formula & symmetry & lab value & theory & calculated largest Eg near the Fermi energy [eV] & calculated occupied-unoccupied gap [eV] \\
\hline
stannite Cu2HgGeS4 & I-42m & Cu2HgGeS4 (high-temperature orthorhombic, Pmn21): band gap = 1.6 eV & CAM-B3LYP & 3.847 & 3.847 \\